* monoclinic Al2InSc3N6 in Cm, #8, neutral Al antisite on the Sc site (AlSc) (site 3 of 3), 36-atom supercell, referenced to the pure elements: HSE06 (remark: doubtful: it includes the strain energy of another functional's geometry) defect formation energy 2.08 eV
* rhombohedral Ga3Zn3Hf in R-3m, #166, Sn-for-Ga substitution (SnGa), 1 in every 12 substituted: PBEsol substitution energy 0.26 eV
* AgCuGa2Te2Se2 in C2: SevenNet-0 (machine-learned potential) formation energy per atom -0.37 eV per atom
* orthorhombic PtTa in Pmma, #51: r²SCAN volume 16.2 Å³ per atom
* chalcopyrite MgSiP2, Mo-for-Mg substitution (MoMg), 1 in every 16 substituted: MN12-SX calculated maximum gap around the Fermi energy 1.194 eV, calculated energy gap between occupied and unoccupied states 1.194 eV [measured: undoped MgSiP2 (chalcopyrite, I-42d): band gap 2.03 eV]
* FeTi2O5 in Cmcm, neutral O vacancy (next to 2 Fe and 2 Ti), 48-atom cell, from the pure elements: r2SCAN+rVV10 defect formation energy 5.58 eV
* CoPt2Ni2Si4, (11-20) film, about 8 Å thick: PBEsol density of states N(E) averaged over approximately E_F ± 0.2 eV 0.647 states/eV per atom
* MnAuSb in F-43m: BEEF-vdW net magnetization 1.56 μ_B/atom